Computed values

DLPNO-CCSD(T)/CBS//B3LYP-D4 plus ωB97M-V/SMD solvation gives the aqueous oxidation of the Si-B bond of SiH2(OH)-BH3⁻ (a cluster model of boron-doped silicon) by H2O2 (3 further explicit waters, etchant at 1 mol/L, one-step oxidation) (remark: this method missed its lab check; B3LYP-D4 and ωB97M-V disagree, so the saddle may be misplaced) a ΔG‡(25 °C, largest rise from reactants or any earlier minimum) of 124.1 kJ mol⁻¹ and a log10 of the per-bond transition state theory rate in s⁻¹ at 25 °C in 1 M etchant of -8.9.
r2SCAN+rVV10 predicts that a Zr atom (bonded to 4 Cl, and to O of the surface) of intact adsorbed ZrCl4 on (111) surface of TiN with a full oxygen overlayer where the next nitrogen layer would lie and hydrogen on every third oxygen atom (adsorbed at a surface density of 1.08 × 10¹⁴ per cm²) (remark: an idealized termination) has a min. Zr-Cl bond distance of 2.38 Å, a distance from Zr to its farthest bonded Cl neighbor of 2.45 Å, an adsorbate–surface Zr–O bond length of 2.04 Å and a perpendicular height above the outermost heavy atom of the adsorbate-free substrate of 2.2 Å.